Calculated properties

Mg3P2 in Ia-3 was studied in r²SCAN, where its enthalpy of formation equals -0.8 eV per atom. As measured, it has a formation enthalpy of -464.6 kJ/mol (298 K, relative to white phosphorus).
Within r²SCAN+U, Mn(OH)F in Pmn2_1, No. 31 is found to have an enthalpy of formation of -2.1 eV per atom.
KGaI4 in P2_1/c, No. 14 was studied in HSEsol, where its enthalpy of formation equals -1.0 eV per atom.
Within PBE, A15 vanadium-gallium in Pm-3n, No. 223 is found to have an enthalpy of formation of -0.2 eV per atom.
SrEuRu4P4 in P4/mmm, No. 123 was studied in r²SCAN, where its enthalpy of formation equals -1.1 eV per atom.
Within r²SCAN, Lu4Ge2O in I4/mmm is found to have an enthalpy of formation of -1.4 eV per atom.
UNbO4Cl2 in P-1, No. 2 was studied in r²SCAN+rVV10, where its enthalpy of formation equals -2.8 eV per atom.
Within r²SCAN, germanium diphosphide (GeP2) in Cmc2_1, No. 36 is found to have an enthalpy of formation of 0.0 eV per atom.
Within r²SCAN, Ba4MgZr3O11 in Amm2, No. 38 is found to have an enthalpy of formation of -3.3 eV per atom.
TlMn2OF7 in Imm2 was studied in r²SCAN+U, where its enthalpy of formation equals -2.4 eV per atom.
ZrCoSn in P-62m (no spin) was studied in r²SCAN, where its enthalpy of formation equals -0.4 eV per atom.
Within r²SCAN, Mn4FeIr in P4/mmm, No. 123 is found to have an enthalpy of formation of -0.2 eV per atom.